Calculated properties

According to PBEsol on r²SCAN+rVV10 geometries, a polar o-phase (Pca21) ZrO2 (001) film with 6 layers of metal ions and vacuum on both sides (polar axis ∥ c, per 1×2 cell of 53 Å²: 2 OH⁻ on the positive face, 2 H⁺ on the negative face, 1 Mg-for-Zr substitutions, 1 O vacancy, with Mg in the surface cation layer at the negative end of the polarization) (remark: not checked against measurements) has a Mg solution energy with rocksalt MgO as source and monoclinic ZrO2 as sink of -0.155 eV per Mg.